First-principles data

According to LDA, K2PtTe2 (No. 71) has a calculated energy band gap of 0.64 eV.
At the PBEsol level, Ba5Sb2OTe (No. 123) (on the lattice of Ba5Sb2OSe) shows a calculated energy band gap of 0.40 eV.